Simulation summary

- Rb2Ag(BF4)F2 (P1): hybrid DFT (HSE06) theoretical band gap 5.02 eV
- potassium electro-sodalite (K4Al3Si3O12): DFT (r2SCAN) volume 18.1 Å³ per atom
- orthorhombic Co1 Ir1 (Pmmn): DFT (r2SCAN) interband ε2 (0.5 eV) 59, interband ε2 (0.75 eV) 63, interband ε2 (1 eV) 49, interband ε2 (1.25 eV) 46, interband ε2 (1.5 eV) 48, interband ε2 (2 eV) 40
- Pb3Ga3Ge2SbO14 (P321): DFT (r2SCAN) theoretical least direct gap with spin-orbit coupling 3.04 eV
- SmAgAs2 (Pnma): DFT (r2SCAN) mean interband ε2 from 800 to 2500 nm 14
- orthorhombic Ag1 O5 Se2 (Pbcn): DFT (r2SCAN) field gradient Vzz (Ag) 13.7 ×10²¹ V/m², field gradient's asymmetry (Ag) 0.07, field gradient Vzz (Se) -36.8 ×10²¹ V/m², field gradient's asymmetry (Se) 0.46
- orthorhombic Mn1 Pd2 Zn1 (Pmmm): DFT (r2SCAN) resistivity times mean free path along worst axis 27.9 ×10⁻¹⁶ Ω m²
- rhombohedral Cr3 Na3 O8 Ti1 (R-3m): r²SCAN+U largest spin moment within a sphere 2.45 μB
- rhombohedral Bi1 Lu1 Te3 (R3m): r²SCAN+rVV10 electron density of states mass 2.1 m_e, effective density of conduction states at 300 K 7.6e+19 per cm³, distance to the next conduction band 0.12 eV, hole mass 0.56 m_e, hole density of states mass 0.76 m_e, effective density of valence states at 300 K 1.7e+19 per cm³
- triclinic C20H28N2O10 (P-1): r²SCAN+rVV10 electrons per atom (filled shells, C 2p) 2.7, band centre from the valence band top (filled shells, C 2p) -4.86 eV, electrons per atom (filled shells, H 1s) 0.6, band centre from the valence band top (filled shells, H 1s) -6.08 eV, electrons per atom (filled shells, O 2p) 4.7, band centre from the valence band top (filled shells, O 2p) -4.10 eV
- tetragonal Ag12 In1 Mg3 (P4/mmm): DFT (r2SCAN) interband ε2 (0.5 eV) 67, interband ε2 (0.75 eV) 18, interband ε2 (1 eV) 7.0, interband ε2 (1.25 eV) 3.5, interband ε2 (1.5 eV) 2.2, interband ε2 (2 eV) 2.4
- tetragonal Cu1 Ga3 Pd4 Y2 (P-4m2): DFT (r2SCAN) formation energy -0.75 eV per atom